First-principles data

Task: estimate the r²SCAN+rVV10 result for Rb2CdI2Cl2 [Ama2].
Answer: Cl 3p PDOS per atom integrated over occupied states 5.7 and mean energy of the filled chlorine 3p states measured from the valence band edge -1.55 eV

Task: estimate the r2SCAN result for Sr2GaTiS5 [Cmc21].
Answer: shear elastic modulus 30.8 GPa, Young's modulus E 77.4 GPa, lateral contraction ratio ν 0.26, ρ 3.74 g/cm^3, K 52.0 GPa and universal anisotropy index (5G_V/G_R + K_V/K_R − 6) 0.53

Task: estimate the r²SCAN+rVV10 result for Sr2SnS4 [Pnma].
Answer: bulk modulus B_0 38 GPa

Q: What does HSE06 give for Ag7SiF12 [R-3]?
A: The calculated single-spin-channel band gap is 2.65 eV.

Task: estimate the r²SCAN+rVV10 result for YScSe3 [C2].
Answer: K/μ 1.49, speed of longitudinal sound waves 4.49 km s⁻¹, transverse sound velocity 2.68 km s⁻¹, average acoustic velocity 2.96 km s⁻¹, Debye characteristic temperature 298 K and κ_L,min 0.63 W m⁻¹ K⁻¹

Q: What does r2SCAN give for La3CuO [Pnma]?
A: The Cu-site V_zz is 3.38 ×10²¹ V/m², the EFG asymmetry parameter η at the Cu site is 0.76, the abs(C_Q) for Cu is 18.0 MHz, the highest-frequency Cu NQR line is 9.81 MHz, the O-site V_zz is 0.99 ×10²¹ V/m² and the EFG asymmetry parameter η at the O site is 0.27.

Task: estimate the r2SCAN result for Li2TcO4 [I-42d].
Answer: m_e* (∥ ab) 2.7 m_e and electron m* (∥ c) 2.1 m_e

Task: estimate the r2SCAN result for Nd3Si2S8I [C2/c].
Answer: shortest Si–S bond length 2.11 Å, shortest Nd–S bond length 2.90 Å and shortest Nd–I bond length 3.26 Å